AuRuF6 (R-3)
functional: r²SCAN shifted to the HSE06 gap
refractive index at 589 nm (across c): 1.08
refractive index at 589 nm (along c): 0.44

BaLaBi2S6 (P21/c)
functional: r²SCAN+rVV10 shifted to the HSE06 gap
refractive index at 589 nm (along b): 3.14
refractive index at 589 nm (at 13° from c): 3.43
refractive index at 589 nm (at 16° from a): 3.67

Mg3ReH7 (P6_3/mmc)
functional: r²SCAN shifted to the HSE06 gap
refractive index at 589 nm (across c): 2.25
refractive index at 589 nm (along c): 2.20

Ce5C2Br9 (Pnma)
functional: r²SCAN+U shifted to the HSE06 gap
refractive index at 589 nm (along a): 2.30
refractive index at 589 nm (along b): 2.21
refractive index at 589 nm (along c): 2.37

CaCmV2O6 (Pc)
functional: r²SCAN+U shifted to the HSE06 gap
refractive index at 589 nm (nearly perpendicular to the ab plane): 2.71
refractive index at 589 nm (along b): 2.62
refractive index at 589 nm (at 6° from a): 2.47

Ca3MoN4 (Pnma)
functional: r²SCAN shifted to the HSE06 gap
refractive index at 589 nm (along a): 2.62
refractive index at 589 nm (along b): 2.57
refractive index at 589 nm (along c): 2.62

Rb2AgCuF8 (Immm)
functional: r²SCAN shifted to the HSE06 gap
refractive index at 589 nm (along a): 1.43
refractive index at 589 nm (along b): 1.80
refractive index at 589 nm (along c): 1.77

RbURuO6 (Imma)
functional: r²SCAN shifted to the HSE06 gap
refractive index at 589 nm (along a): 3.56
refractive index at 589 nm (along b): 2.52
refractive index at 589 nm (along c): 2.53